Task: estimate the ωB97M-V//r²SCAN+rVV10 with a CCSD(T) cluster correction result for the etch step (*O)SiF3 + HF(g) + NH3(g) → *OH + NH3(g) + SiF4(g) (HF breaking the last Si-O back bond, with NH3 as the proton's relay; once the site has reacted with 1 HF) on OH-covered amorphous SiO2 (4.1 nm⁻²) (initial bond lengths at one Si site: Si–F 1.56, 1.57, 1.57 Å, Si–O 1.59 Å, cell area 1.45 nm²) (remark: not checked against measurements; a proton is already shared or passed in the adsorbed state; one patch of a glass that a learned potential made; one site of one small amorphous model; the surface is metastable, as it has a lower form).
Answer: co-adsorption energy of both molecules before reaction (negative if bound) -1.38 eV